When monoclinic BiSe₂ (bismuth diselenide) [C2/m, monoclinic] is calculated with r2SCAN with spin–orbit coupling, the hole-band spin splitting is 0.00 meV, the valence-band linear Rashba/Dresselhaus spin-splitting coefficient is 0.00 eV Å, the CB spin splitting is 0.00 meV and the conduction-band spin-splitting coefficient α is 0.00 eV Å. When orthorhombic Sn₇Ti₃O₂₀ [Cmmm, orthorhombic] is calculated with r2SCAN with spin–orbit coupling, the hole-band spin splitting is 0.00 meV, the valence-band linear Rashba/Dresselhaus spin-splitting coefficient is 0.00 eV Å, the CB spin splitting is 0.00 meV and the conduction-band spin-splitting coefficient α is 0.00 eV Å. When Fr2KYAt6 [Fm-3m] is calculated with r2SCAN with spin–orbit coupling, the hole-band spin splitting is 0.00 meV, the valence-band linear Rashba/Dresselhaus spin-splitting coefficient is 0.00 eV Å, the CB spin splitting is 0.00 meV and the conduction-band spin-splitting coefficient α is 0.00 eV Å. When RbTlCO3 [C2/m] is calculated with r2SCAN with spin–orbit coupling, the hole-band spin splitting is 0.00 meV, the valence-band linear Rashba/Dresselhaus spin-splitting coefficient is 0.00 eV Å, the CB spin splitting is 0.00 meV and the conduction-band spin-splitting coefficient α is 0.00 eV Å. We ran r2SCAN with spin–orbit coupling on monoclinic UCs₂S₂Cl₄ [C2/m, monoclinic] and found that its hole-band spin splitting is 0.00 meV, its valence-band linear Rashba/Dresselhaus spin-splitting coefficient is 0.00 eV Å, its CB spin splitting is 0.00 meV and its conduction-band spin-splitting coefficient α is 0.00 eV Å. We ran r2SCAN with spin–orbit coupling on rhombohedral Be₂SrK₂F₈ [R3̄m, rhombohedral] and found that its hole-band spin splitting is 0.00 meV, its valence-band linear Rashba/Dresselhaus spin-splitting coefficient is 0.00 eV Å, its CB spin splitting is 0.00 meV and its conduction-band spin-splitting coefficient α is 0.00 eV Å. When rhombohedral BaTiF₆ (barium fluorotitanate) [R3̄m, rhombohedral] is calculated with r2SCAN with spin–orbit coupling, the hole-band spin splitting is 0.00 meV, the valence-band linear Rashba/Dresselhaus spin-splitting coefficient is 0.00 eV Å, the CB spin splitting is 0.00 meV and the conduction-band spin-splitting coefficient α is 0.00 eV Å. When SrGa2I4 [C2/m] is calculated with r2SCAN with spin–orbit coupling, the hole-band spin splitting is 0.00 meV, the valence-band linear Rashba/Dresselhaus spin-splitting coefficient is 0.00 eV Å, the CB spin splitting is 0.00 meV and the conduction-band spin-splitting coefficient α is 0.00 eV Å. We ran r2SCAN with spin–orbit coupling on triclinic C₁₅H₁₄O₄ [P1̄, triclinic] and found that its hole-band spin splitting is 0.00 meV, its valence-band linear Rashba/Dresselhaus spin-splitting coefficient is 0.00 eV Å, its CB spin splitting is 0.00 meV and its conduction-band spin-splitting coefficient α is 0.00 eV Å. When monoclinic AuCd₂Na₃O₆ [C2/m, monoclinic] is calculated with r2SCAN with spin–orbit coupling, the hole-band spin splitting is 0.00 meV, the valence-band linear Rashba/Dresselhaus spin-splitting coefficient is 0.00 eV Å, the CB spin splitting is 0.00 meV and the conduction-band spin-splitting coefficient α is 0.00 eV Å. We ran r2SCAN with spin–orbit coupling on orthorhombic SrTaO₂N (strontium tantalum oxynitride) [C222₁, orthorhombic] and found that its hole-band spin splitting is 0.00 meV and its CB spin splitting is 0.00 meV. When trigonal PbNaKF₆ [P3̄1c, trigonal] is calculated with r2SCAN with spin–orbit coupling, the hole-band spin splitting is 0.00 meV, the valence-band linear Rashba/Dresselhaus spin-splitting coefficient is 0.00 eV Å, the CB spin splitting is 0.00 meV and the conduction-band spin-splitting coefficient α is 0.00 eV Å. We ran r2SCAN with spin–orbit coupling on trigonal CeAgTlCl₆ [P3̄1c, trigonal] and found that its hole-band spin splitting is 0.00 meV, its valence-band linear Rashba/Dresselhaus spin-splitting coefficient is 0.00 eV Å, its CB spin splitting is 0.00 meV and its conduction-band spin-splitting coefficient α is 0.00 eV Å. When Y2Te4SO14 [P-1] is calculated with r2SCAN with spin–orbit coupling, the hole-band spin splitting is 0.00 meV, the valence-band linear Rashba/Dresselhaus spin-splitting coefficient is 0.00 eV Å, the CB spin splitting is 0.00 meV and the conduction-band spin-splitting coefficient α is 0.00 eV Å. We ran r2SCAN with spin–orbit coupling on triclinic SnP₂O₃Cl₈ [P1̄, triclinic] and found that its hole-band spin splitting is 0.00 meV, its valence-band linear Rashba/Dresselhaus spin-splitting coefficient is 0.00 eV Å, its CB spin splitting is 0.00 meV and its conduction-band spin-splitting coefficient α is 0.00 eV Å. When monoclinic CdCuTlS₂ [P2/c, monoclinic] is calculated with r2SCAN with spin–orbit coupling, the hole-band spin splitting is 0.00 meV, the valence-band linear Rashba/Dresselhaus spin-splitting coefficient is 0.00 eV Å, the CB spin splitting is 0.00 meV and the conduction-band spin-splitting coefficient α is 0.00 eV Å.